BaZrO3 (R-3c), La on Ba's site, in the growth that favours it most by r2SCAN with HSE06 band edges (remark: further charges may be stable) -> defect formation energy E^f for a mid-gap Fermi level -1.42 eV